According to r2SCAN+U+rVV10, CuCr2O6(OH)2 (P21/c) has a ΔHf of -1.29 eV/atom.

At the HSE06 level, lithium silver gallium oxide (LiAgGa2O4) (Pc) shows a ΔHf of -1.65 eV/atom.

According to r2SCAN, CrVO4-type VPO4 (Cmcm) has a ΔHf of -2.55 eV/atom.

At the r2SCAN level, intermetallic ZrCo2Be2 (C2/m) shows a mean atomic volume of 12.0 Å^3/atom.